{"compound": "amorphous phase of In-Ga-Zn-O with 1:4:1 cation stoichiometry", "system": "Ga atom (bonded to 4 O and 1 H; to 5 O without the defect; 1.82 Å from the defect) at an O vacancy holding two H (charge +2; as one H on metal and a hydroxyl; the missing O was bonded to 3 Ga and 1 Zn; nearest metals Ga at 1.8 Å, Ga at 2.0 Å, Ga at 2.4 Å, Zn at 2.7 Å and Ga at 3.5 Å)", "method": "HSE06 on r2SCAN geometries", "remark": "such values missed their lab check; a learned potential made the glass", "quadrupole coupling C_Q of ⁷¹Ga [MHz]": 8.4}
{"compound": "amorphous Ga2O3", "system": "Ga atom (bonded to 4 O; 3.83 Å from the defect) at an O vacancy holding one H (charge +1; as H on metal; the missing O was bonded to 3 Ga; nearest metals Ga at 1.7 Å, Ga at 1.9 Å, Ga at 2.3 Å, Ga at 3.0 Å and Ga at 3.7 Å)", "method": "HSE06 on r2SCAN geometries", "remark": "such values missed their lab check; a learned potential made the glass", "quadrupole coupling C_Q of ⁷¹Ga [MHz]": -15.2}
{"compound": "amorphous GaZnO_x (Ga/Zn = 5/1)", "system": "Ga atom (bonded to 4 O; 3.94 Å from the defect) (the lower in coupling of 2 such) at an O vacancy (charge +2; the missing O was bonded to 3 Ga; nearest metals Ga at 2.1 Å, Ga at 2.6 Å, Ga at 2.7 Å, Ga at 2.9 Å and Ga at 3.8 Å)", "method": "HSE06 on r2SCAN geometries", "remark": "such values missed their lab check; a learned potential made the glass; includes a lasting rearrangement of the glass", "quadrupole coupling C_Q of ⁷¹Ga [MHz]": 15.6}
{"compound": "amorphous InGaO_x (In/Ga = 1/5)", "system": "Ga atom (bonded to 6 O; 3.92 Å from the defect) at an O vacancy (charge 0; the missing O was bonded to 3 Ga; nearest metals Ga at 1.4 Å, Ga at 1.8 Å, Ga at 2.2 Å, Ga at 3.4 Å and Ga at 3.4 Å)", "method": "HSE06 on r2SCAN geometries", "remark": "such values missed their lab check; a learned potential made the glass", "quadrupole coupling C_Q of ⁷¹Ga [MHz]": 19.6}
{"compound": "amorphous phase of In-Ga-Zn-O with 2:3:1 cation stoichiometry", "system": "Ga atom (bonded to 5 O; 2.46 Å from the defect) at interstitial H (charge +1; as a hydroxyl; nearest metals Ga at 2.4 Å, Ga at 2.5 Å, Ga at 3.2 Å, Ga at 3.2 Å and In at 3.5 Å)", "method": "r2SCAN", "remark": "such values missed their lab check; a learned potential made the glass; includes a lasting rearrangement of the glass; the sign means little, as η is near 1", "quadrupole coupling C_Q of ⁷¹Ga [MHz]": -15.8, "field-gradient asymmetry η": 0.94}
{"compound": "amorphous InGaO_x (In/Ga = 1/2)", "system": "Ga atom (bonded to 5 O at 1.88 to 2.03 Å), defect-free, melt-quenched sample 5", "method": "r2SCAN with semicore states", "remark": "such values missed their lab check; a learned potential made the glass", "quadrupole coupling C_Q of ⁷¹Ga [MHz]": -15.0}
{"compound": "amorphous GaZnO_x (Ga/Zn = 2/1)", "system": "Ga atom (bonded to 4 O at 1.85 to 1.91 Å), defect-free, melt-quenched sample 8", "method": "LAK on r2SCAN geometries", "remark": "such values missed their lab check; a learned potential made the glass", "quadrupole coupling C_Q of ⁷¹Ga [MHz]": 23.2}
{"compound": "amorphous GaZnO_x (Ga/Zn = 1/1)", "system": "Ga atom (bonded to 5 O at 1.86 to 1.99 Å), defect-free, melt-quenched sample 8", "method": "LAK on r2SCAN geometries", "remark": "such values missed their lab check; a learned potential made the glass", "quadrupole coupling C_Q of ⁷¹Ga [MHz]": 11.0}
{"compound": "amorphous InGaO_x (In/Ga = 2/1)", "system": "Ga atom (bonded to 4 O; 3.53 Å from the defect) at interstitial H (charge -1; as H on metal; nearest metals In at 1.8 Å, In at 2.0 Å, In at 3.0 Å, In at 3.4 Å and Ga at 3.5 Å)", "method": "r2SCAN", "remark": "such values missed their lab check; a learned potential made the glass; usually not the lowest form at this charge; includes a lasting rearrangement of the glass", "quadrupole coupling C_Q of ⁷¹Ga [MHz]": -12.8, "field-gradient asymmetry η": 0.86}